DFT results

PBE+D3(BJ) run on SnSSe (P3m1), sheet, 2 layers finished: conduction band minimum below the vacuum level = 5.1 eV
r²SCAN run on wurtzite indium antimonide, (11-20) slab, film thickness 9.4 Å finished: conduction band minimum below the vacuum level = 3.7 eV; vs measured: InSb (cubic, F-43m): electron affinity = 4.59 eV
PBEsol run on 4H-silicon carbide, (10-10) slab, 5.3-Å-thick slab passivated with hydrogen finished: conduction band minimum below the vacuum level = 2.1 eV
revPBE run on BeZnSnGeP₄ (I-4), (100) slab, film thickness 13.5 Å finished: conduction band minimum below the vacuum level = 4.6 eV